Calculated properties

r2SCAN, with a whole hole predicts that MgB2O4 [C2/c] (element: B, hole: whole) has a B K-edge energy at the first inflection point (full core hole) of 196.5 eV, a position of the first B K-edge XANES peak (full core hole) of 196.9 eV, a full-core-hole (FCH) B 1s photoabsorption cross section at the lowest-energy peak of 11.215 Mb and a B K-edge XAS energy at maximum intensity, E_max (FCH) of 196.9 eV.